Computed values

| compound | functional | VBO (BP − SrHfO₃) [eV] | CBO (BP − SrHfO₃) [eV] |
|---|---|---|---|
| SrHfO₃ (001) covered by BP (110) | r2SCAN+rVV10 with HSE06 band edges | 3.29 | -0.503 |